Simulation summary

Formula & System & Method & Remark & Result \\
\hline
amorphous SiO2 surface with 4.1 OH groups per square nanometer & reaction O-H* + SiI4 → O-SiI3* + HI (first ligand exchange), 1.45 nm² supercell & rev-vdW-DF2//r2SCAN+rVV10 & not checked against measurements; one patch of a glass that a learned potential made & adsorption energy prior to reaction (negative values indicate binding) -0.78 eV; E(separated products) − E(separated reactants) -0.45 eV; reaction energy ΔE at the best site sampled, with reactants and products at infinite separation -0.70 eV; energy change on going from infinitely separated reactants to surface-bound products, before any desorb -0.70 eV; desorption energy E_des of the gaseous product 0.25 eV \\
Si(100)-(2×1), with one H on each dimer atom & reaction Si-H* + Mg(EtCp)2 → Si-Mg(EtCp)* + EtCpH (ligand exchange on a hydrogen-ended surface), 1.18 nm² cell & HSE06-D3(BJ)//r2SCAN+rVV10 with a ωB97M-V cluster correction & not checked against measurements & adsorption energy prior to reaction (negative values indicate binding) -0.81 eV; E(separated products) − E(separated reactants) 0.45 eV; energy change on going from infinitely separated reactants to surface-bound products, before any desorb -0.16 eV; desorption energy E_des of the gaseous product 0.61 eV \\